* CuAsTe in C2/m: r2SCAN mean ε2 over 800–2500 nm (interband only, no Drude term) 16
* tetragonal Mg4HfAu5 in P4/mmm: r2SCAN μ_0M_s 0.033 T, P(EF) 12 %
* cubic V6AlP in Pm-3: r2SCAN volume-normalized absorption cross section of a small nanosphere in water (400–700 nm) 10 μm²/μm³, volume-normalized absorption cross section of a small nanosphere in water (700–1350 nm) 3.9 μm²/μm³
* orthorhombic CsCrO3Cl in Pnma: r2SCAN CBM effective mass 10.00 m₀